Computed values

formula, case, theory, remark, mixing energy relative to isostructural CdTiCl6 and CdTiBr6 sheets [meV/atom]
Br5CdClTi, atomically thin sheet, DFT-PBE, doubtful: the cell and its end members may not have kept one structure, -1.309